Compound & Space group & Case & Method & Remark & Result \\
\hline
CaMg5O6 & C2/m & (131) surface & G0W0 from r2SCAN, with the vacuum from r2SCAN & - & electron affinity by G0W0 at the most stable face -0.82 eV; ionisation energy by G0W0 at the most stable face 6.78 eV \\
InGa2AlO6 & C2/c & (110) surface & G0W0 from r2SCAN, with the vacuum from r2SCAN & about 0.4 eV more on a face of like energy & electron affinity by G0W0 at the most stable face 3.97 eV; ionisation energy by G0W0 at the most stable face 8.58 eV \\
BiZrO4 & P-1 & (01-1) surface & G0W0 from r2SCAN, with the vacuum from r2SCAN & - & electron affinity by G0W0 at the most stable face 4.45 eV; ionisation energy by G0W0 at the most stable face 6.94 eV \\
MgHfN2 & I41/amd & (001) surface & G0W0 from r2SCAN, with the vacuum from r2SCAN & - & electron affinity by G0W0 at the most stable face 3.23 eV; ionisation energy by G0W0 at the most stable face 5.16 eV \\
BaSc2Te4 & Pnma & (100) surface & band alignment in G0W0 (on r2SCAN's bands) & - & electron affinity by G0W0 at the most stable face 3.21 eV \\
FeSi$_2$ & No. 64 & (110) face & band alignment in G0W0 (on r2SCAN's bands) & - & electron affinity by G0W0 at the most stable face 3.85 eV \\
MoMg$_3$O$_6$ & No. 146 & (11$\bar{2}$0) face & G0W0 from r2SCAN, with the vacuum from r2SCAN & - & electron affinity by G0W0 at the most stable face 4.34 eV; ionisation energy by G0W0 at the most stable face 8.83 eV \\
Y7ScO12 & C2/c & (011) surface & G0W0 from r2SCAN, with the vacuum from r2SCAN & - & electron affinity by G0W0 at the most stable face 1.34 eV; ionisation energy by G0W0 at the most stable face 7.45 eV \\
ordered Ga$_{0.5}$Al$_{1.5}$O$_3$ & No. 2 & (001) face & G0W0 from r2SCAN, with the vacuum from r2SCAN & - & electron affinity by G0W0 at the most stable face 1.75 eV; ionisation energy by G0W0 at the most stable face 8.80 eV \\